Computed values

Formula, Case, Functional, Minimum Ag-Si distance [angstrom], Minimum Ag-Co distance [angstrom], net Bader charge of the Ag solute atom [e], Extra boundary-normal displacement of the grains compared with the clean boundary (positive = expansion) [angstrom]
"Σ11 (113) symmetric tilt grain boundary about the [1-10] axis in fluorite CoSi2, with Ag substituting for Si", solute concentration per unit boundary area: 2.13 nm⁻², DFT (r2SCAN), 2.48, 2.56, -0.13, 0.13